thorium rhodium arsenide ThRhAs (P6$_3$mc, no. 186); PBE; calculated E$_g$ 0.00 eV
lithium copper sulfide LiCuS (Pnma, no. 62); DD-r²SCANH with spin-orbit coupling; calculated E$_g$ 2.14 eV; vs measured: LiCuS (phase not stated): optical gap = 2.0 eV (assuming indirect transition, sputtered film, optical transmission and reflection)